Simulation summary

BaMgO2 (space group P3121)
functional: r2SCAN+rVV10
compression modulus: 89 GPa

CoRuAl₂ (space group Fm3̄m)
functional: r2SCAN
compression modulus: 185 GPa

Sr₂Pd₆Si (space group R3̄m)
functional: r2SCAN
compression modulus: 107 GPa

Cu₇Se₄ (space group I4₁)
functional: r2SCAN
compression modulus: 45 GPa

Li₄Lu₅Zr₁₀N₂₀ (space group C2/m)
functional: PBEsol
compression modulus: 133 GPa

LiGa3Te5 (space group P213)
functional: r2SCAN+rVV10
compression modulus: 32 GPa

Ca₂Ir₅Ga₂ (space group R3̄m)
functional: r2SCAN
compression modulus: 178 GPa

CaCu3V4O12 (space group Im-3)
functional: r2SCAN
compression modulus: 237 GPa

CaO (space group I4/m)
functional: r2SCAN
compression modulus: 85 GPa
lab value: CaO (halite, Fm-3m): bulk modulus = 111 GPa (static compression)

Zr18O4N17 (space group C2/m)
functional: r2SCAN
compression modulus: 181 GPa

CaSc2HfTe6 (space group C2/m)
functional: r2SCAN+rVV10
compression modulus: 31 GPa

Mg₄CdS₅ (space group I4̄m2)
functional: r2SCAN
compression modulus: 60 GPa

Rb₃W₂Si₂N₈ (space group P4̄m2)
functional: r2SCAN
compression modulus: 124 GPa

Cu₃Ge₄O₁₀(OH)₂ (space group P1̄)
functional: r2SCAN+U+rVV10
compression modulus: 50 GPa

HfZrCo₂Al₈Sb₄ (space group I4/mmm)
functional: r2SCAN
compression modulus: 87 GPa

Co3NiIr2 (space group Pm)
functional: r2SCAN
compression modulus: 253 GPa